Calculations on the As_S defect in HgIn4P4S [#160] (1 in 4) with HSE yield a calculated energy gap between occupied and unoccupied states of 0.000 eV.
With GGA-PBEsol, we obtain for the neutral V_Si defect (site 1 of 8) in GeSi2 [#6] (24-atom cell) a calculated energy gap between occupied and unoccupied states of 0.000 eV.
With HSE, we obtain for the neutral V_O defect (site 3 of 3) in Sr3IrO6 [#14] (40-atom cell) (remark: not the ground state) a calculated energy gap between occupied and unoccupied states of 0.344 eV, a net μ_spin per cell of 10 Bohr magnetons and a maximum site-projected spin moment of 1.474 Bohr magnetons.
With HISS, we obtain for the neutral V_F defect (5-fold site) in Rb2CuF5 [#123] (32-atom cell) a calculated energy gap between occupied and unoccupied states of 2.720 eV, a net μ_spin per cell of 1 Bohr magnetons and a maximum site-projected spin moment of 1.326 Bohr magnetons.
Calculations on the Ga_Pb defect (next to 2 Se and 4 Te) in Pb3CdSeTe3 [#38] (1 in 12) with HSE yield a calculated energy gap between occupied and unoccupied states of 0.000 eV.
Calculations on ordered Sn0.1875Ge0.8125 [#8] with HSE yield a calculated energy gap between occupied and unoccupied states of 0.019 eV.
Calculations on Sb4Te3 [#166] with mBEEF yield a calculated energy gap between occupied and unoccupied states of 0.000 eV.
Calculations on the Bi_Te defect in MgZn3Se3Te [#156] (1 in 4) with GAM (remark: doubtful: the moment doesn't fit the electron count, so bands are partly filled on this k-mesh) yield a calculated energy gap between occupied and unoccupied states of 0.000 eV.
Calculations on Ca3InN3 [Cmcm] with AM05 yield a calculated energy gap between occupied and unoccupied states of 0.156 eV.
Calculations on the Sr_K defect in K2B2S7 [#2] (1 in 8) with r²SCAN yield a calculated energy gap between occupied and unoccupied states of 0.930 eV.
Calculations on Ba substituting for La in LaSbP2 [Cm] (25% Ba) with HSE yield a calculated energy gap between occupied and unoccupied states of 0.000 eV.
Calculations on the Sb_Se defect (site 1 of 3) in wurtzite-stannite MgCu2SiSe4 (1 in 16) with B3LYP yield a calculated energy gap between occupied and unoccupied states of 0.940 eV, a net μ_spin per cell of 1 Bohr magnetons and a maximum site-projected spin moment of 0.222 Bohr magnetons.
With optB86b-vdW, we obtain for GaAl3N2P2 [#156] a calculated energy gap between occupied and unoccupied states of 0.000 eV.
With LDA, we obtain for Cr substituting for Se (site 2 of 2) in beta-SeO2 [Pmc21] (1 in 8) a calculated energy gap between occupied and unoccupied states of 1.035 eV.
With rev-vdW-DF2, we obtain for the Nb_Pt defect (site 1 of 2) in TiSnPt2S8 [#10] (1 in 4) a calculated energy gap between occupied and unoccupied states of 0.000 eV.
Calculations on the Ge_O defect (site 1 of 3) in distrontium stannate [#138] (1 in 16) with HSE yield a calculated energy gap between occupied and unoccupied states of 0.000 eV.
Calculations on the neutral F_i defect in Ca2CrPO7 [#8] (33-atom cell) with HISS yield a calculated energy gap between occupied and unoccupied states of 2.102 eV, a net μ_spin per cell of 2 Bohr magnetons and a maximum site-projected spin moment of 0.855 Bohr magnetons.
Calculations on K2NaBi [#194] with GGA-PBEsol yield a calculated energy gap between occupied and unoccupied states of 0.000 eV.
Calculations on the neutral Se_Mo defect (next to 6 S) in WMo3S4Se4 [#187] (36-atom cell) with HSE06+D3(BJ) yield a calculated energy gap between occupied and unoccupied states of 0.000 eV.
Calculations on the In_Hg defect in RbHgSbSe3 [#14] (1 in 4) with GGA-PBEsol yield a calculated energy gap between occupied and unoccupied states of 0.000 eV.
With r²SCAN+rVV10, we obtain for the Bi_Mg defect in MgZn2Se2Te [#44] (1 in 5) a calculated energy gap between occupied and unoccupied states of 0.667 eV.
Calculations on Pb7SnS6Se2 [P2/m] with r²SCAN+SOC yield a calculated energy gap between occupied and unoccupied states of 0.074 eV.
Calculations on the C_N defect (site 6 of 7) in In4Ga3N7 [#8] (1 in 21) with r²SCAN+D3(BJ)-ATM yield a calculated energy gap between occupied and unoccupied states of 0.000 eV.
Calculations on MgCrF6 [#148] with HSEsol yield a calculated energy gap between occupied and unoccupied states of 2.990 eV and a maximum site-projected spin moment of 1.715 Bohr magnetons.